- InGaPAs (space group Cm): MACE-MPA-0 (machine-learned potential) mean atomic volume 25.2 Å³/atom